First-principles data

Crystal, Space group, Case, Method, Result
V2Cu2CaO8, "P21/c, No. 14", -, r2SCANh, calculated minimum direct energy gap 2.77 eV; calculated density 3.92 g cm⁻³; energy above the convex hull of competing phases 13 meV atom⁻¹
SrRh4Zn8, I4/mmm, (101) surface, r2SCAN, specific surface energy 1.3 J/m2
BeZnGe2N4, "I-4, No. 82", -, "derived from HSE06, and from the study of doping limits (r2SCAN, against HSE06's band edges)", energy difference between the n-type and p-type doping limits 1.75 eV
GaLaBaO4, "P212121, No. 19", -, DD-r2SCANH with spin-orbit coupling, calculated band gap 6.7 eV